Calculated properties

Si(110) covered by a monolayer of hydrogen (one atom bound to each uppermost Si), reaction Si-H* + AsH3 → Si-AsH2* + H2, lateral cell area 1.25 nm², under 10 Pa of gas by transition-state theory on rev-vdW-DF2//r2SCAN+rVV10 (remark: this method missed its lab check on sticking probabilities) → log10 of the net rate per site in s⁻¹, ignoring competing reactions (150 °C) -19.3, log10 of the net rate per site in s⁻¹, ignoring competing reactions (250 °C) -15.3, log10 of the net rate per site in s⁻¹, ignoring competing reactions (350 °C) -12.5, log10 of the net rate per site in s⁻¹, ignoring competing reactions (450 °C) -10.5
an O vacancy near the interface of amorphous Al2O3 on amorphous InGaZn4O7, 5.2 Å into the amorphous Al2O3 from interface 1, total charge +2, reaction: H in the O vacancy + H on a nearby anion → the vacancy + H2 by r2SCAN meta-GGA (remark: one path at one site in one model; an end point may not be fully relaxed; may include a change elsewhere in the stack; more than one step, with one saddle converged; the reactants have a lower arrangement; the products have a lower arrangement; only H's modes are counted, with one too many at the saddle; not checked against measurements) → zero-point correction to the forward barrier (with hydrogen) -0.001 eV, zero-point correction to the forward barrier (with deuterium) 0.000 eV, zero-point correction to the reverse barrier (with hydrogen) 0.030 eV, zero-point correction to the reverse barrier (with deuterium) 0.021 eV, zero-point correction to the reaction energy (with hydrogen) -0.030 eV, zero-point correction to the reaction energy (with deuterium) -0.021 eV
pair of neutral S and Bi atoms in vacuum, lowest state found, E(AB) − E(A) − E(B) by scalar-relativistic MP2 (remark: not checked against measurements) → interaction energy (0.4 Å apart) 3691.7 eV, interaction energy (0.45 Å apart) 2636.4 eV, interaction energy (0.6 Å apart) 1106.3 eV, interaction energy (0.7 Å apart) 663.3 eV, interaction energy (0.8 Å apart) 405.0 eV, interaction energy (0.9 Å apart) 254.5 eV
clean NiAl(110) surface after uptake of 1.1 Cl atoms/nm², surface unit cell of 0.92 nm² by r2SCAN+rVV10 → mean Bader charge before the modification (surface Ni bonded to 1 Cl of the added atoms) -1.81 e, mean Bader charge after the modification (surface Ni bonded to 1 Cl of the added atoms) -1.42 e, mean length of the intact back bonds to Al before the modification (surface Ni bonded to 1 Cl of the added atoms) 2.448 Å, mean length of the intact back bonds to Al after the modification (surface Ni bonded to 1 Cl of the added atoms) 2.488 Å
gaseous W(CO)3, name: tricarbonyltungsten by B2GP-PLYP-D3(BJ)//ωB97X-D3(BJ) (remark: not checked against measurements) → vertical ionization energy 8.28 eV, adiabatic ionization energy 8.22 eV, vertical electron affinity 1.75 eV, adiabatic electron affinity 1.85 eV, anion vertical detachment energy 1.86 eV
reactant complex of the gas-phase abstraction Ru(acac)2(CO)2 + H → Ru(CH3C(O)CHC(CH2)O)(acac)(CO)2 + H2, doublet; acac: acetylacetonate by ωB97X-D3(BJ) → entropy at 298 K and 1 bar relative to the separated reactants -59.7 J/(mol K), total Hirshfeld charge on the first reactant's atoms -0.02 e, net spin population on the first reactant's atoms 0.03
O vacancy decorated with 2 F atoms near the (001) interface of monoclinic HfO2 on amorphous SiO2, z = 0.2 Å into m-HfO2, with z = 0 at interface 1 by HSE06 hybrid DFT (remark: one site in one model; the defect moves or rebonds away from this site; includes a wider rearrangement of the stack; not checked against measurements) → passivation reaction energy (negative if exothermic) exchanging atoms with F2 molecules (Fermi level at mid-gap of monoclinic HfO2) -6.04 eV, passivation reaction energy (negative if exothermic) from 2 HF, releasing H2 (Fermi level at mid-gap of monoclinic HfO2) -0.23 eV
the gas-phase dissociative electron attachment e⁻ + SiCl(NCO) → SiCl + NCO⁻ by B2GP-PLYP-D3(BJ)//ωB97X-D3(BJ) (remark: not checked against measurements) → thermochemical threshold energy at 0 K 1.22 eV
a single Ru adatom on one layer of pseudomorphic Pd on W(110) by DFT (PBEsol) (remark: the same calculation in r2SCAN+rVV10 missed its lab check on metal adatoms; the added element's arrangement is assumed) → adsorption energy from the free atom (negative if bound) -4.245 eV
the gas-phase reaction InMe2(OiPr) → InHMe2 + Me2CO by ωB97M(2)//PBE0-D3(BJ) (remark: not checked against measurements) → activation enthalpy at 298 K (one step) 101.7 kJ/mol
amorphous InGaO_x (In/Ga = 2/1), O atom (bonded to 1 In and 2 Ga at 1.91 to 2.16 Å), quenched structure 2, no defects by HSE06 on r2SCAN geometries (remark: such values missed their lab check; a learned potential made the glass) → quadrupole coupling C_Q of ¹⁷O 4.07 MHz
surface reaction CCCHO_ads → HCO_ads + C2_ads over Mo(110) by harmonic transition-state theory on optB88-vdW//rev-vdW-DF2 (remark: the same calculation in rev-vdW-DF2 missed its lab check on barriers) → log10 of the forward rate constant in s⁻¹ (200 °C) 4.9, log10 of the forward rate constant in s⁻¹ (300 °C) 6.4, log10 of the forward rate constant in s⁻¹ (400 °C) 7.5, log10 of the backward rate constant in s⁻¹ (300 °C, per site at unit coverages) 1.4
splitting of molecularly adsorbed N2 into 2 N adatoms on Ni/Si-terminated NiSi(111) by r2SCAN+rVV10//rev-vdW-DF2 (remark: not checked against measurements) → reaction energy (each species adsorbed separately) -1.26 eV
CH3CH(CH3)NCHCHNC(CH2)CH3 on Al/Co-terminated CoAl(110) by RPBE//rev-vdW-DF2 (remark: the same calculation in rev-vdW-DF2 missed its lab check) → adsorption energy (negative if bound) -1.39 eV, formation energy (against CH4(g), NH3(g) and H2(g)) 9.45 eV
cubic GaP (F-43m, no. 216), 90° Shockley partials, Burgers vector 1/6⟨112⟩, line along ⟨110⟩, glide plane (111), core structure: glide set, with the double-period reconstruction, dipole array with cores 19 Å apart by HSE06 on r2SCAN geometries (remark: this method missed its lab check) → highest filled level above the bulk valence band (over both cores, with a bulk gap of 2.23 eV) 0.52 eV, lowest empty level above the bulk valence band (over both cores, with a bulk gap of 2.23 eV) 1.72 eV
pristine (001) facet of m-HfO2, surface O atom (bonded to H and 2 Hf; donating an H bond to Cl; 0.1 Å above the adsorbate-free surface's top heavy atom) beside reacted HCl (split into Cl (on Hf) and H (on O)), coverage 0.95 × 10¹⁴ cm⁻² by PBEsol ΔSCF on r2SCAN+rVV10 geometries (remark: its lab check passed, but had no case like this; the surface is metastable, as it has a lower form; other products may be lower) → core-level O 1s binding energy (from the vacuum level of the adsorbate-free surface, calibrated to one measured line) 537.53 eV, core-level O 1s binding-energy shift (relative to the substrate's own line) 1.35 eV
amorphous Si3N4 with surface densities of 4.3 NH2 and 4.3 NH per nm², tetrakis(dimethylamido)hafnium adsorbed on a full inhibitor layer of acetic acid (bound by AcOH + NH2* → C2H3O2* + NH3; 4.3 per nm²), less one molecule per cell,, 1.16 nm² surface unit cell by HSE06-D3(BJ)//r2SCAN+rVV10 (remark: not checked against measurements; one patch of a glass that a learned potential made; the slab has a lower form) → molecular adsorption energy (negative if bound) -1.07 eV
α-cristobalite SiO2(101) with 4.9 single silanols per nm², reaction O-AlMe2* → O-Al(CH2)* + CH4 (hydrogen transfer between ligands; following O-H* + AlMe3 → O-AlMe2* + CH4; the grafted Al is bonded to one O and one OH of the surface), 1.63 nm² cell by r2SCAN+rVV10 → Bader charge of the reacting Al atom at the transition state 2.51 e, Bader charge of the reacting H atom at the transition state 0.14 e
Ni substitutional at the Te site of freestanding single-layer 2H-MoTe2 by rev-vdW-DF2 (remark: such values missed their lab check) → transition level above valence band (-1/-2) 1.72 eV, transition level below conduction band (-1/-2) -0.61 eV, transition level relative to the vacuum level (-1/-2) -3.36 eV
the reaction SiH3Cl* → SiH3* + Cl* on Si-terminated hexagonal MoSi2(10-11) by optB88-vdW//rev-vdW-DF2 (remark: not checked against measurements) → reaction energy (each species adsorbed separately) -0.88 eV
ZnO, N-for-O substitution, -1 charge state, 1 × 10²⁰ defects per cm³, excluding phonon scattering by free carriers by PBEsol (partly with r2SCAN force constants) + T-matrix and Boltzmann transport (remark: the same calculation in r2SCAN missed its lab check on dopants that give free carriers; the defect's scattering is probably a little low) → lattice thermal conductivity at 300 K (perpendicular to c) 42.8 W/(m K), lattice thermal conductivity at 300 K (along c) 46.2 W/(m K)
amorphous InGaZnO4 of low density (5.53 g/cm³), Ga atom (bonded to 4 O at 1.82 to 1.87 Å) (the lower in coupling of 2 such), defect-free, quenched sample 2 by HSE06 on r2SCAN geometries (remark: such values missed their lab check; a learned potential made the glass; the sign means little, as η is near 1) → quadrupole coupling C_Q of ⁷¹Ga -19.5 MHz
polar o-phase (Pca21) Hf0.75Zr0.25O2 containing uncompensated O vacancies at a site concentration of 3.12%, no applied stress, random alloy modelled by one Hf24Zr8O62 SQS, single-domain, axis convention: 1 the longest axis, 3 parallel to P on the fluorite-referenced branch by r2SCAN meta-GGA (remark: not checked against measurements) → piezoelectric constant d33 -2.9 pm/V, piezoelectric constant d31 -3.0 pm/V, piezoelectric constant d32 -1.8 pm/V, piezoelectric constant d15 -2.9 pm/V, piezoelectric constant d24 6.9 pm/V, piezoelectric constant d33,f of a clamped film (along c) -4.38 pm/V
gas-phase ion-pair formation e⁻ + MoO2Cl(OMe) → MoO2(OMe)⁺ + Cl⁻ + e⁻ by r2SCAN-D4//ωB97X-D3(BJ) (remark: not checked against measurements) → thermochemical threshold energy at 0 K 9.36 eV
tetragonal WSi2(101) (I4/mmm, no. 139), outer planes as cut: Si/W/Si/Si at depths of 0.0/1.0/2.0/3.0 Å, axes: 3.2 × 3.2 × 7.9 Å by rev-vdW-DF2 (remark: not checked against measurements) → surface energy 2.31 J/m2
H-terminated Si(001)-(2×1) except at the reaction site, reaction SiH4(g) → SiH3* + H* (dissociative adsorption; SiH3 goes to the Ge atom and H to the Si atom) at the two atoms of one dimer (bare Si and bare Ge), surface cell area 2.36 nm² by transition-state theory on rev-vdW-DF2//r2SCAN+rVV10 (remark: r2SCAN+rVV10 missed its lab check on barriers) → log10 of the rate of crossing the barrier in s⁻¹ (from the gas at 1 Torr, per free site, 400 °C) 2.1, log10 of the rate of crossing the barrier in s⁻¹ (from the gas at 1 Torr, per free site, 600 °C) 2.4, log10 of the rate of crossing the barrier in s⁻¹ (from the gas at 1 Torr, per free site, 800 °C) 2.6, log10 of the rate of crossing the barrier in s⁻¹ (from the gas at 1 Torr, per free site, 1000 °C) 2.8, log10 of the rate constant of crossing the barrier in s⁻¹ (from the adsorbed state, 400 °C) 9.4, log10 of the rate constant of crossing the barrier in s⁻¹ (from the adsorbed state, 600 °C) 10.1
pristine (100) face of TiN, ordered monolayer of the amine C12H27N (R-NH2 → RNH2*, R = dodecyl), 3.2 molecules/nm², 2 per cell by BEEF-vdW on rev-vdW-DF2 geometries (remark: this kind of calculation missed its lab check; such changes were mostly too negative) → change in work function on coating -1.32 eV
F migration (outward) at CoSi2(111) (Si termination), from the preferred subsurface site in the top 2.58 Å to the preferred adsorption site, at 2.0 F atoms per nm² by RPBE on rescaled rev-vdW-DF2 geometries (remark: not checked against measurements; the thin clean slab is slightly more stable with its upper planes slid; the saddle leads to a state with a displaced host atom) → overall barrier (without zero-point energy) 0.81 eV
polar dissociation of an isolated RhCl3 molecule to RhCl2⁺ and Cl⁻ by electron impact by r2SCAN-D4//ωB97X-D3(BJ) (remark: not checked against measurements; a ground state's spin is unsure) → thermochemical threshold energy at 0 K 8.42 eV
amorphous In-Ga-Zn-O (In:Ga:Zn = 3:2:1), In atom (bonded to 5 O; 2.86 Å from the defect) at an O vacancy (charge 0; the missing O was bonded to 2 In and 2 Ga; nearest metals In at 1.9 Å, Ga at 2.2 Å, In at 2.3 Å, Ga at 2.4 Å and In at 2.9 Å) by HSE06 on r2SCAN geometries (remark: such values missed their lab check, which had only other elements; a learned potential made the glass) → quadrupole coupling C_Q of ¹¹⁵In 92 MHz
diamond-cubic Ge (Fd-3m), N on Ge's site next to Si on Ge's site, net spin 0 μB at charge +1 and 1 μB at charge 0 by HSE06 + one-dimensional multiphonon theory (remark: such values missed their lab check badly, and real capture can be far faster) → direct multiphonon capture cross-section at 300 K (hole capture at charge 0) 1.3e-16 cm², direct multiphonon capture cross-section at 150 K (hole capture at charge 0) 9.3e-18 cm², direct multiphonon capture cross-section at 450 K (hole capture at charge 0) 2.8e-16 cm², direct multiphonon capture coefficient at 300 K (hole capture at charge 0) 2.5e-09 cm³/s, activation energy of the capture cross-section near 300 K (hole capture at charge 0) 0.06 eV
reaction H2* + Cl* → HCl* + H* on Si-terminated C54-TiSi2(111) by r2SCAN+rVV10//rev-vdW-DF2 (remark: the same calculation in rev-vdW-DF2 missed its lab check; DFT didn't follow the whole path) → activation barrier from the separately adsorbed reactants 0.96 eV